Simulation summary

the reaction HI* → H* + I* on Mo(110) precovered with 10.7 O per nm², 1.12 nm² cell | optB88-vdW//rev-vdW-DF2 (remark: the same calculation in rev-vdW-DF2 missed its lab check on clean surfaces' barriers; the layer has a lower arrangement that the search missed; the saddle is mainly another motion than the bond's breaking; the clean surface's value is doubtful) | energy of the transition state less that on the clean surface, both relative to the gas: 0.32 eV
decomposition of surface-bound H2 to 2 surface-bound hydrogen atoms on Ru(0001) already carrying 11.8 O per nm², surface cell area 1.02 nm² | rev-vdW-DF2 (remark: this method missed its lab check on clean surfaces' barriers; it binds differently on the clean surface) | energy of the transition state less that on the clean surface, both relative to the gas: 0.68 eV
elementary step HCl_ad → Cl_ad + H_ad on the Rh(111) surface in the presence of 7.9 coadsorbed CO per nm², surface cell area 1.01 nm² | optB88-vdW//rev-vdW-DF2 (remark: the same calculation in rev-vdW-DF2 missed its lab check on clean surfaces' barriers; the clean surface's value is doubtful) | energy of the transition state less that on the clean surface, both relative to the gas: 0.21 eV